DFT results

Within EV93, MgPt₂Si₂ (C2/m, no. 12) is found to have a density of states N(E) averaged over approximately E_F ± 0.2 eV of 0.275 states/eV per atom.
A (0001)-oriented surface of hexagonal C40 Si₂Ti (film 4.4 angstroms in thickness) was studied in WC, where its density of states N(E) averaged over approximately E_F ± 0.2 eV equals 0.738 states/eV per atom.
Within hybrid DFT (HSE06), a (110) film of MnFe2PdNi2 (about 7 Å thick, with Co for the outermost Mn) is found to have a density of states N(E) averaged over approximately E_F ± 0.2 eV of 0.270 states/eV per atom, a near-E_F spin polarization of -20.26 % and a largest single-site spin moment (m_max) of 3.981 μB.
Within hybrid DFT (HSE06), a slab model of the (100) surface of Ta₄W (~7 Å slab cut parallel to the {210} planes of the cubic parent structure) is found to have a density of states N(E) averaged over approximately E_F ± 0.2 eV of 0.651 states/eV per atom.
Within hybrid DFT (HSE06), CaPd2PAs (I4mm) is found to have a density of states N(E) averaged over approximately E_F ± 0.2 eV of 0.306 states/eV per atom.
Within DFT (PBEsol), Co₂IrW (Cmcm, no. 63) is found to have a density of states N(E) averaged over approximately E_F ± 0.2 eV of 0.787 states/eV per atom, a near-E_F spin polarization of 2.74 %, a Voigt–Reuss–Hill shear modulus of 163.5 GPa, a polycrystalline Young's modulus (Hill) of 420.7 GPa, a largest single-site spin moment (m_max) of 0.293 μB and a ν_VRH of 0.287.
Within DFT (PBEsol), Hf₂Mg₃ (R3̄m, no. 166) is found to have a density of states N(E) averaged over approximately E_F ± 0.2 eV of 0.555 states/eV per atom, a Voigt–Reuss–Hill shear modulus of 26.05 GPa, a polycrystalline Young's modulus (Hill) of 68.23 GPa, a C11 of 125.7 GPa, a C12 of 39.34 GPa and a C13 of 20.48 GPa.
Within hybrid DFT (HSE06), AgIn₅Sb (I4mm, no. 107) is found to have a density of states N(E) averaged over approximately E_F ± 0.2 eV of 0.423 states/eV per atom.
Within DFT (r2SCAN), Sc3Rh2PdGa3 (P-62m) (remark: doubtful) is found to have a density of states N(E) averaged over approximately E_F ± 0.2 eV of 0.601 states/eV per atom.
Within DFT (r2SCAN), a (110)-oriented surface of Fe₄Pt (I4/m, no. 87) (film 4.6 angstroms in thickness) is found to have a density of states N(E) averaged over approximately E_F ± 0.2 eV of 1.000 states/eV per atom, a near-E_F spin polarization of -69.01 % and a largest single-site spin moment (m_max) of 3.254 μB.
A (010)-oriented surface of Ga₄PdPtSc₂ (Amm2, no. 38) (film 4.2 angstroms in thickness) was studied in hybrid DFT (HSE06), where its density of states N(E) averaged over approximately E_F ± 0.2 eV equals 0.446 states/eV per atom.
A (100)-oriented surface of Ir₃Rh (I4/mmm, no. 139) (film 3.8 angstroms in thickness) was studied in r2SCAN+rVV10, where its density of states N(E) averaged over approximately E_F ± 0.2 eV equals 1.847 states/eV per atom.
Ge₂NdNi₂ (I4/mmm, no. 139) was studied in DFT (PBEsol), where its density of states N(E) averaged over approximately E_F ± 0.2 eV equals 2.204 states/eV per atom, its near-E_F spin polarization equals 60.22 % and its largest single-site spin moment (m_max) equals 3.216 μB.
Within DFT (PBEsol), the (101) surface of Ti2Rh4Ni2B (I4/mmm) (17.7 Å film) is found to have a density of states N(E) averaged over approximately E_F ± 0.2 eV of 0.819 states/eV per atom.
CoMn₈ (I4/mmm, no. 139) was studied in DFT (r2SCAN) (remark: not the ground state; doubtful), where its density of states N(E) averaged over approximately E_F ± 0.2 eV equals 1.469 states/eV per atom, its Voigt–Reuss–Hill shear modulus equals 130.6 GPa, its polycrystalline Young's modulus (Hill) equals 343.4 GPa, its C11 equals 523.2 GPa, its C12 equals 141.1 GPa and its C13 equals 260.4 GPa.
Within hybrid DFT (HSE06), the (010) surface of La2Ni2Ga (C2/c) (11.0 Å film) is found to have a density of states N(E) averaged over approximately E_F ± 0.2 eV of 0.605 states/eV per atom.
A (101̄0)-oriented surface of AlNi₃Ta₂ (P6₃/mmc, no. 194) (film 8.4 angstroms in thickness) was studied in DFT (PBEsol), where its density of states N(E) averaged over approximately E_F ± 0.2 eV equals 1.400 states/eV per atom.
A (0001)-oriented surface of Ca₂Mg₄Zn (R3̄m, no. 166) (film 14.8 angstroms in thickness) was studied in hybrid DFT (HSE06), where its density of states N(E) averaged over approximately E_F ± 0.2 eV equals 0.574 states/eV per atom.
A (101̄0)-oriented surface of AlPd₂Sr (R3̄m, no. 166) (film 10.0 angstroms in thickness) was studied in DFT (PBEsol) (remark: doubtful), where its density of states N(E) averaged over approximately E_F ± 0.2 eV equals 0.500 states/eV per atom.
Within DFT-LDA, a (0001)-oriented surface of AlCuW (P3₁12, no. 151) (film 8.5 angstroms in thickness) is found to have a density of states N(E) averaged over approximately E_F ± 0.2 eV of 0.705 states/eV per atom.
Within HSE12s, the (100) surface of ScZrTi2P2 (I4mm) (3.7 Å film) is found to have a density of states N(E) averaged over approximately E_F ± 0.2 eV of 1.206 states/eV per atom.
The (110) surface of TiRuRhZn (F-43m) (10.6 Å film) was studied in hybrid DFT (HSE06), where its density of states N(E) averaged over approximately E_F ± 0.2 eV equals 0.355 states/eV per atom.
A (112̄0)-oriented surface of CrMoN₄W₂ (P6̄m2, no. 187) (film 5.6 angstroms in thickness) was studied in HSEsol, where its density of states N(E) averaged over approximately E_F ± 0.2 eV equals 0.250 states/eV per atom.
Within DFT (PBEsol), a (001)-oriented surface of theta-CuGa₂ (P4/mmm, no. 123) (film 17.3 angstroms in thickness) is found to have a density of states N(E) averaged over approximately E_F ± 0.2 eV of 0.370 states/eV per atom.
A (100)-oriented surface of MgSnZr (P4/nmm, no. 129) (film 10.2 angstroms in thickness) was studied in r2SCAN+rVV10, where its density of states N(E) averaged over approximately E_F ± 0.2 eV equals 0.624 states/eV per atom.
Within AM05, the (010) surface of TiAl (Pmma) (13.5 Å film) is found to have a density of states N(E) averaged over approximately E_F ± 0.2 eV of 1.111 states/eV per atom.
A slab model of the (110) surface of AlCo₂Mn (~10 Å thick) was studied in hybrid DFT (HSE06) (remark: doubtful: the cells may be in different spin or electronic states, so their differences needn't come from the stated change), where its density of states N(E) averaged over approximately E_F ± 0.2 eV equals 0.240 states/eV per atom, its near-E_F spin polarization equals 18.09 % and its largest single-site spin moment (m_max) equals 3.866 μB.
Rh₅SiZn₄ (P4/mmm, no. 123) was studied in DFT (r2SCAN), where its density of states N(E) averaged over approximately E_F ± 0.2 eV equals 0.354 states/eV per atom.
A (110)-oriented surface of Al₃FeMn₂ (P4/mmm, no. 123) (film 4.0 angstroms in thickness) was studied in DFT (r2SCAN), where its density of states N(E) averaged over approximately E_F ± 0.2 eV equals 0.707 states/eV per atom, its near-E_F spin polarization equals -45.39 % and its largest single-site spin moment (m_max) equals 3.452 μB.
Within HSE12, a (112̄0)-oriented surface of Ni₂PtSi₃ (R3m, no. 160) (film 5.6 angstroms in thickness) is found to have a density of states N(E) averaged over approximately E_F ± 0.2 eV of 0.232 states/eV per atom.
Within HSE06+D3(BJ), Ni₂SnTe₂ (P6₃/mmc, no. 194) is found to have a density of states N(E) averaged over approximately E_F ± 0.2 eV of 0.459 states/eV per atom.
Within BLYP, a (101̄1)-oriented surface of Cu₂Ir₃ (R3̄m, no. 166) (film 6.9 angstroms in thickness) is found to have a density of states N(E) averaged over approximately E_F ± 0.2 eV of 1.120 states/eV per atom.